Calculated properties

Formula	Space group	Method	Largest clamped electro-optic coefficient [pm/V]	Maximum clamped electro-optic figure of merit n³r [pm/V]	Largest clamped electro-optic figure of merit n³r/ε with ε along the field [pm/V]
YAl₂AsSe₆	P1, no. 1	at 0 K, r2SCAN	19.16	365.8	24.02